Computed values

a mean-field microkinetic model on r2SCAN+rVV10//rev-vdW-DF2 (worse than guessing on published processes) run on thermal ALD of RuAl on Al/Ru-terminated RuAl(110) from RuCp2, then Al(CH3CH(CH2)CH3)3, doses: 10 Pa for 2 s then 100 Pa for 10 s, with 5 s purges (remark: this model missed its lab check; the model has no sink for the precursor's carbon, so any that stays limits growth; the slab's lower magnetic state isn't used; no growth of RuAl, with solid C favoured; that may be false, as this functional puts deposition too far uphill) finished: net number of Al atoms deposited per unit area per cycle at 100 °C = 0.00 atoms/nm², net number of Ru atoms deposited per unit area per cycle at 100 °C = 0.00 atoms/nm², net number of Al atoms deposited per unit area per cycle at 200 °C = 0.0075 atoms/nm², net number of Ru atoms deposited per unit area per cycle at 200 °C = 0.00 atoms/nm², net number of Al atoms deposited per unit area per cycle at 300 °C = 0.00 atoms/nm², net number of Ru atoms deposited per unit area per cycle at 300 °C = 0.00 atoms/nm²
a mean-field microkinetic model on rev-vdW-DF2 (worse than guessing on published processes) run on thermal ALD of ZrAl3 on Al-terminated D023-ZrAl3(110) from ZrF4, then AlCl3, then H2, doses: 10 Pa for 2 s then 100 Pa for 10 s then 100 Pa for 10 s, with 5 s purges (remark: this model missed its lab check; etching; that may be false, as this functional puts deposition too far uphill; the amount may depend on the film's assumed reach; the outcome rests on a by-product's vapour pressure, which is very unsure) finished: net number of Al atoms deposited per unit area per cycle at 400 °C = -11 atoms/nm², net number of Zr atoms deposited per unit area per cycle at 400 °C = -3.8 atoms/nm²
a mean-field microkinetic model on optB88-vdW//rev-vdW-DF2 (worse than guessing on published processes) run on thermal ALD of Ni2Al3 on Al-terminated Ni2Al3(10-11) from Ni(dmap)2, then AlI3, then H2, doses: 10 Pa for 2 s then 100 Pa for 10 s then 100 Pa for 10 s, with 5 s purges, dmap: 1-dimethylamino-2-propoxide (remark: this model missed its lab check; growth from the precursor alone may be false; the precursor already loosens a ligand as it lands; the model has no sink for the precursor's carbon, so any that stays limits growth; saturation is unsure, as dense layers rebuild the surface; no growth of Ni2Al3, with solid C favoured; that may be false, as this functional puts deposition too far uphill; not yet steady) finished: net number of Al atoms deposited per unit area per cycle at 200 °C = 0.00 atoms/nm², net number of Ni atoms deposited per unit area per cycle at 200 °C = 0.079 atoms/nm²
a mean-field microkinetic model on r2SCAN+rVV10//rev-vdW-DF2 (worse than guessing on published processes) run on thermal ALD of CuAl on Al/Cu-terminated η2-CuAl(001) (axes b < c < a) from Cu(hfac)(vtms), then AlH(CH3)2, doses: 10 Pa for 2 s then 100 Pa for 10 s, with 5 s purges, hfac: hexafluoroacetylacetonate, vtms: vinyltrimethylsilane, SiC5H12 (remark: this model missed its lab check; the precursor already loosens a ligand as it lands; the model has no sink for the precursor's carbon, so any that stays limits growth; some by-products' volatility is assumed; saturation is unsure, as dense layers rebuild the surface; no growth of CuAl, with solid Al2O3 favoured; that may be false, as this functional puts deposition too far uphill; the co-reactant alone keeps depositing its own metal; not yet steady) finished: net number of Al atoms deposited per unit area per cycle at 100 °C = 0.11 atoms/nm², net number of Cu atoms deposited per unit area per cycle at 100 °C = 0.00 atoms/nm²